With r2SCAN+rVV10, we obtain for CdAg₂P₂S₆ (C2/c, No. 15) an elastic constant (C11) of 103 GPa, an elastic constant (C12) of 49.2 GPa, an elastic constant (C13) of 16.2 GPa, an elastic constant (C22) of 110 GPa, an elastic constant (C23) of 16.6 GPa and an elastic constant (C33) of 42.3 GPa.
With DFT-r2SCAN, we obtain for AgAsS (Pnma, No. 62) an elastic constant (C44) of 20.3 GPa, an elastic constant (C55) of 21.4 GPa and an elastic constant (C66) of 4.2 GPa.
With DFT-r2SCAN, we obtain for AuYO (P4/nmm, No. 129) an elastic constant (C11) of 158 GPa, an elastic constant (C12) of 77.4 GPa, an elastic constant (C13) of 70.7 GPa, an elastic constant (C33) of 131 GPa, an elastic constant (C44) of 18.5 GPa and an elastic constant (C66) of 70.3 GPa.
Calculations on LaRhF6 (R-3) with DFT-r2SCAN yield an elastic constant (C11) of 27.0 GPa, an elastic constant (C12) of 4.6 GPa, an elastic constant (C13) of 16.2 GPa, an elastic constant (C33) of 49.3 GPa, an elastic constant (C44) of 24.6 GPa and an elastic constant (C14) of -8.4 GPa.
Calculations on La₄O₃N₂ (C2/m, No. 12) with DFT-r2SCAN yield an elastic constant (C44) of 43.2 GPa, an elastic constant (C55) of 48.7 GPa, an elastic constant (C66) of 21.9 GPa, an elastic constant (C15) of -3.9 GPa, an elastic constant (C25) of -3.3 GPa and an elastic constant (C35) of 4.9 GPa.
Calculations on SrNiAl3 (Pnma) with DFT-r2SCAN yield an elastic constant (C11) of 114 GPa, an elastic constant (C12) of 34.7 GPa, an elastic constant (C13) of 39.3 GPa, an elastic constant (C22) of 140 GPa, an elastic constant (C23) of 54.6 GPa and an elastic constant (C33) of 135 GPa.
With DFT-r2SCAN, we obtain for AlIn₃Cu₄Se₈ (P1, No. 1) an elastic constant (C45) of -0.1 GPa, an elastic constant (C46) of 0.0 GPa and an elastic constant (C56) of -0.3 GPa.
With r2SCAN+rVV10, we obtain for CuPrSrSe₃ (Pnma, No. 62) an elastic constant (C11) of 101 GPa, an elastic constant (C12) of 22.6 GPa, an elastic constant (C13) of 36.8 GPa, an elastic constant (C22) of 112 GPa, an elastic constant (C23) of 33.2 GPa and an elastic constant (C33) of 64.5 GPa.
With DFT-r2SCAN, we obtain for FeCa₂N₂ (C2/m, No. 12) an elastic constant (C46) of -4.1 GPa.
Calculations on Rh₆MoNb (P6̄m2, No. 187) with DFT-r2SCAN yield an elastic constant (C11) of 484 GPa, an elastic constant (C12) of 179 GPa, an elastic constant (C13) of 176 GPa, an elastic constant (C33) of 541 GPa and an elastic constant (C44) of 122 GPa.
With DFT-r2SCAN, we obtain for Mo₂Sb₃ (C2/m, No. 12) an elastic constant (C44) of 66.2 GPa, an elastic constant (C55) of 73.9 GPa, an elastic constant (C66) of 90.3 GPa, an elastic constant (C15) of 33.2 GPa, an elastic constant (C25) of -16.3 GPa and an elastic constant (C35) of 0.6 GPa.
Calculations on In₄GeS₃ (I4/mmm, No. 139) with DFT-r2SCAN yield an elastic constant (C11) of 117 GPa, an elastic constant (C12) of 42.1 GPa, an elastic constant (C13) of 41.8 GPa, an elastic constant (C33) of 120 GPa, an elastic constant (C44) of 31.5 GPa and an elastic constant (C66) of 32.2 GPa.